Calculations on Cu diffusion along the (10-11)[1-210] symmetric tilt grain boundary in hcp Ru with DFT (PBEsol) (remark: the same calculation in r2SCAN missed its lab check) yield a migration barrier of the pair of substitutional Cu and a vacancy on Ru sites (along [1-210]) of 1.96 eV and a migration barrier of the pair of substitutional Cu and a vacancy on Ru sites (along [10-1-2]) of 2.62 eV.